- Mo diffusion along the coincidence interface of Ru(0001) with O-terminated α-quartz SiO2(0001), periodic interface cell with 13:4 surface cells, 13.9° between the lattices, SiO2 strain -0.9% × -0.9%: RPBE (remark: the same calculation in r2SCAN missed its lab check; an idealized interface; a lower path may exist) migration barrier of the pair of substitutional Mo and a vacancy on Ru sites (along [2-1-10]) 2.61 eV, migration barrier of the pair of substitutional Mo and a vacancy on Ru sites (along [01-10]) 2.61 eV
- diffusion of Mo along the (10-11)[1-210] symmetric tilt GB in hcp Ru: r2SCAN (remark: this method missed its lab check) migration barrier of the pair of substitutional Mo and a vacancy on Ru sites (along [1-210]) 1.92 eV, migration barrier of the pair of substitutional Mo and a vacancy on Ru sites (along [10-1-2]) 2.58 eV